Simulation summary

Q: What does DFT (r2SCAN) give for Ag2Cl3K (Immm, #71)?
A: The effective mass of electrons is 0.35 m₀.

Q: What does r2SCAN+D4 give for Hg11Ga4P4Cl16 (C2/m)?
A: The effective mass of electrons is 0.64 m₀.

Q: What does MS2 give for BaHf2O6Sn (P4/mmm, #123) (remark: doubtful)?
A: The effective mass of electrons is 0.80 m₀.

Q: What does PBE+D3(BJ) give for GaO3Sc (P3m1, #156)?
A: The effective mass of electrons is 0.32 m₀.

Task: estimate the DFT (PBE) result for SrAl2ZrO6 (Imm2).
Answer: effective mass of electrons 1.25 m₀

Task: estimate the DFT (PBE) result for Mg2AsF (R3m).
Answer: effective mass of electrons 0.12 m₀

Q: What does DFT (PBE) give for AgCsF2 (R-3m, #166)?
A: The effective mass of electrons is 0.47 m₀.

Task: estimate the DFT (PBEsol) result for SnGeS4 (I-4) (+1.6% uniaxial strain along [100]).
Answer: effective mass of electrons 0.35 m₀

Q: What does GLLB-SC give for BeCd3S2Se2 (P3m1, #156) (biaxial ε∥ = +1%, (11-20) plane)?
A: The effective mass of electrons is 0.17 m₀.

Q: What does DFT (PBEsol) give for ScAlO3 (Cm) (-2.4% uniaxial strain along [001])?
A: The effective mass of electrons is 0.69 m₀.

Task: estimate the revPBE result for baddeleyite (zirconium oxide).
Answer: effective mass of electrons 1.44 m₀

Task: estimate the PBE+D3(BJ) result for AlB3N3P (Pmm2, #25) (remark: doubtful).
Answer: effective mass of electrons 0.57 m₀

Q: What does DFT (PBEsol) give for C6Si5Sn (Pm, #6) (biaxial ε∥ = -0.75%, (001) plane)?
A: The effective mass of electrons is 0.29 m₀.

Q: What does DFT-LDA give for double perovskite dicesium sodium yttrium hexachloride (at a pressure of 1 GPa)?
A: The effective mass of electrons is 1.35 m₀.

Q: What does DFT (PBE) give for N4O6Ti5Zr (Cm, #8)?
A: The effective mass of electrons is 1.25 m₀.

Task: estimate the DFT-LDA result for CaHf2O6Sr (P4/mmm, #123).
Answer: effective mass of electrons 0.47 m₀